Computed values

Formula  System  Theory  Remark  Log10 of the Eyring rate per bond in s⁻¹ (80 °C, 1 mol/L of etchant)
aqueous cleavage of the Si-C bond of Si(OH)F2-CH2SiH3 (a cluster model of SiC or SiCO) by water (helped by NH3)  with 3 extra explicit water molecules and 1 M etchant, via an associative route  r2SCAN-D4/SMD//B3LYP-D4  this method missed its lab check; the change with temperature is unreliable  -6.2